{"compound": "gas-phase reaction Hf(NHtBu)4 → Hf(NHtBu)3 + NHtBu", "method": "ωB97M-V//PBE0-D3(BJ)", "remark": "not checked against measurements", "BDE at 298 K [kJ mol⁻¹]": 423.7, "Δ_rG (298 K, 1 bar) [kJ mol⁻¹]": 363, "Δ_rG (500 K, 1 bar) [kJ mol⁻¹]": 319, "Δ_rG (700 K, 1 bar) [kJ mol⁻¹]": 275}
{"compound": "the gas-phase reaction NbCl5(py) → NbCl5 + pyridine", "system": "py: pyridine", "method": "CCSD(T)//PBE0-D3(BJ)", "remark": "not checked against measurements", "BDE at 298 K [kJ mol⁻¹]": 116.4}
{"compound": "gas-phase reaction SnCl3(NHMe) → SnCl3 + NHMe", "method": "ωB97M(2)//PBE0-D3(BJ)", "remark": "not checked against measurements", "BDE at 298 K [kJ mol⁻¹]": 279.0}
{"compound": "gas-phase reaction Zn(CH2SiMe3)Cl → ZnCl + CH2SiMe3", "method": "r²SCAN-D4//PBE0-D3(BJ)", "remark": "the same calculation in ωB97M-V missed its lab check", "BDE at 298 K [kJ mol⁻¹]": 297.4}
{"compound": "gas-phase reaction YCp2(NEt2) → YCp2 + NEt2", "method": "r²SCAN-D4//PBE0-D3(BJ)", "remark": "not checked against measurements", "BDE at 298 K [kJ mol⁻¹]": 325.1}
{"compound": "gas-phase reaction AuI → Au + I", "method": "ωB97M-V//PBE0-D3(BJ)", "remark": "not checked against measurements", "BDE at 298 K [kJ mol⁻¹]": 215.9, "Δ_rG (298 K, 1 bar) [kJ mol⁻¹]": 189, "Δ_rG (500 K, 1 bar) [kJ mol⁻¹]": 170, "Δ_rG (700 K, 1 bar) [kJ mol⁻¹]": 151}
{"compound": "gas-phase reaction HfCl3(OMe) → HfCl3 + OMe", "method": "r²SCAN-D4//PBE0-D3(BJ)", "remark": "not checked against measurements", "BDE at 298 K [kJ mol⁻¹]": 491.0}
{"compound": "gas-phase reaction Fe(CO)4(NH3) → Fe(CO)4 + NH3", "method": "ωB97M(2)//PBE0-D3(BJ)", "remark": "this method missed its lab check; far from the other functionals; a ground state's spin is unsure", "BDE at 298 K [kJ mol⁻¹]": 177.3}
{"compound": "gas-phase reaction MgH2 → MgH + H", "method": "r²SCAN-D4//PBE0-D3(BJ)", "remark": "not checked against measurements", "BDE at 298 K [kJ mol⁻¹]": 280.9}
{"compound": "gas-phase reaction AlMe2Cl(NH3) → AlMe2Cl + NH3", "method": "r²SCAN-D4//PBE0-D3(BJ)", "remark": "this method missed its lab check", "BDE at 298 K [kJ mol⁻¹]": 115.9}
{"compound": "gas-phase reaction TaCl4(OtBu) → TaCl4 + OtBu", "method": "r²SCAN-D4//PBE0-D3(BJ)", "remark": "not checked against measurements", "BDE at 298 K [kJ mol⁻¹]": 395.5}
{"compound": "the gas-phase reaction HfCp2(OtBu)2 → HfCp2(OtBu) + OtBu", "method": "r²SCAN-D4//PBE0-D3(BJ)", "remark": "not checked against measurements", "BDE at 298 K [kJ mol⁻¹]": 399.7}
{"compound": "gas-phase reaction SiF3(NMe2) → SiF2(NMe2) + F", "method": "CCSD(T)//PBE0-D3(BJ)", "BDE at 298 K [kJ mol⁻¹]": 682.5}
{"compound": "gas-phase reaction W(NEt2)5 → W(NEt2)4 + NEt2", "method": "PBE0-D3(BJ)", "remark": "not checked against measurements", "BDE at 298 K [kJ mol⁻¹]": 155.6, "reaction entropy at a temperature of 298 K and a pressure of 1 bar [J/(mol K)]": 250}
{"compound": "gas-phase reaction ReCp(CO)2(NH3) → ReCp(CO)(NH3) + CO", "method": "ωB97M-V//PBE0-D3(BJ)", "remark": "not checked against measurements", "BDE at 298 K [kJ mol⁻¹]": 259.0, "Δ_rG (298 K, 1 bar) [kJ mol⁻¹]": 211, "Δ_rG (500 K, 1 bar) [kJ mol⁻¹]": 177, "Δ_rG (700 K, 1 bar) [kJ mol⁻¹]": 144}
{"compound": "gas-phase reaction SnF4(NMe3) → SnF4 + NMe3", "method": "CCSD(T)//PBE0-D3(BJ)", "remark": "not checked against measurements", "BDE at 298 K [kJ mol⁻¹]": 145.7}
{"compound": "gas-phase reaction InMe2(Me-amd) → InMe(Me-amd) + Me", "system": "Me-amd: N,N'-dimethylacetamidinato", "method": "r²SCAN-D4//PBE0-D3(BJ)", "remark": "not checked against measurements", "BDE at 298 K [kJ mol⁻¹]": 245.3}
{"compound": "the gas-phase reaction Ru(vtms)(CO)4 → Ru(CO)4 + SiMe3(vinyl)", "system": "vtms: vinyltrimethylsilane", "method": "CCSD(T)//PBE0-D3(BJ)", "BDE at 298 K [kJ mol⁻¹]": 133.7}
{"compound": "the gas-phase reaction Rh(iPr-amd)3 → Rh(iPr-amd)2 + iPr-amd", "system": "iPr-amd: N,N'-diisopropylacetamidinato", "method": "PBE0-D3(BJ)", "remark": "not checked against measurements", "BDE at 298 K [kJ mol⁻¹]": 259.2, "reaction entropy at a temperature of 298 K and a pressure of 1 bar [J/(mol K)]": 269}
{"compound": "gas-phase reaction AlH3(NEtMe2) → AlH2(NEtMe2) + H", "method": "CCSD(T)//PBE0-D3(BJ)", "remark": "not checked against measurements", "BDE at 298 K [kJ mol⁻¹]": 369.5}
{"compound": "gas-phase reaction CoCp(vtms)(CO) → CoCp(vtms) + CO", "system": "vtms: vinyltrimethylsilane", "method": "ωB97M(2)//PBE0-D3(BJ)", "remark": "this method missed its lab check; the functionals disagree widely; far from the other functionals", "BDE at 298 K [kJ mol⁻¹]": 281.8}
{"compound": "the gas-phase reaction TaMe4 → TaMe3 + Me", "method": "PBE0-D3(BJ)", "remark": "a ground state's spin is unsure", "BDE at 298 K [kJ mol⁻¹]": 300.8, "reaction entropy at a temperature of 298 K and a pressure of 1 bar [J/(mol K)]": 153}
{"compound": "gas-phase reaction TaCl4(hmds) → TaCl4 + hmds", "system": "hmds: bis(trimethylsilyl)amido", "method": "r²SCAN-D4//PBE0-D3(BJ)", "remark": "not checked against measurements", "BDE at 298 K [kJ mol⁻¹]": 353.9}
{"compound": "gas-phase reaction GaMe2(SH) → GaMe2 + SH", "method": "CCSD(T)//PBE0-D3(BJ)", "remark": "not checked against measurements", "BDE at 298 K [kJ mol⁻¹]": 374.9}
{"compound": "gas-phase reaction GeCl2(NH2)2 → GeCl(NH2)2 + Cl", "method": "CCSD(T)//PBE0-D3(BJ)", "BDE at 298 K [kJ mol⁻¹]": 401.8}
{"compound": "gas-phase reaction Pt(CO)3(CNMe) → Pt(CO)3 + CNMe", "system": "CNMe: methyl isocyanide", "method": "CCSD(T)//PBE0-D3(BJ)", "remark": "not checked against measurements", "BDE at 298 K [kJ mol⁻¹]": 66.9}
{"compound": "the gas-phase reaction ScCl2(NiPr2) → ScCl2 + NiPr2", "method": "PBE0-D3(BJ)", "remark": "not checked against measurements", "BDE at 298 K [kJ mol⁻¹]": 373.7, "reaction entropy at a temperature of 298 K and a pressure of 1 bar [J/(mol K)]": 183}
{"compound": "gas-phase reaction GeMe3(SiH3) → GeMe3 + SiH3", "method": "ωB97M(2)//PBE0-D3(BJ)", "BDE at 298 K [kJ mol⁻¹]": 311.6}
{"compound": "gas-phase reaction Si(iPr)4 → Si(iPr)3 + iPr", "method": "ωB97M(2)//PBE0-D3(BJ)", "BDE at 298 K [kJ mol⁻¹]": 349.5}
{"compound": "the gas-phase reaction SiH2 → SiH + H", "method": "PBE0-D3(BJ)", "BDE at 298 K [kJ mol⁻¹]": 305.2, "reaction entropy at a temperature of 298 K and a pressure of 1 bar [J/(mol K)]": 105}
{"compound": "the gas-phase reaction AlCl2(OMe) → AlCl(OMe) + Cl", "method": "PBE0-D3(BJ)", "remark": "not checked against measurements", "BDE at 298 K [kJ mol⁻¹]": 475.6, "reaction entropy at a temperature of 298 K and a pressure of 1 bar [J/(mol K)]": 135}
{"compound": "gas-phase reaction Hf(CH2tBu)Cl3 → HfCl3 + CH2tBu", "method": "CCSD(T)//PBE0-D3(BJ)", "remark": "not checked against measurements", "BDE at 298 K [kJ mol⁻¹]": 310.3}